Q: What does LAK on r2SCAN geometries give for an O atom (bonded to 2 In and 2 Zn; 3.19 Å from the defect) at interstitial H (charge -1; as a hydroxyl; nearest metals Zn at 2.5 Å, Ga at 2.8 Å, In at 2.9 Å, Zn at 3.0 Å and Ga at 3.1 Å) in amorphous InGaZnO4 (cooled at 270 K/ps) (remark: such values missed their lab check; a learned potential made the glass; metals trap two of the electrons, and in HSE06 such forms are almost never as stable as charge +1; includes a lasting rearrangement of the glass)?
A: The ¹⁷O QCC (C_Q) is 1.47 MHz.